DFT results

formula & space group & system & method & defect formation energy [eV] \\
\hline
Ta3WRu2 & P4/mmm & neutral Ru antisite on the Ta site (14-fold site), 24-atom cell, chemical potentials of the pure elements & SevenNet-0 (machine-learned potential) & 0.23 \\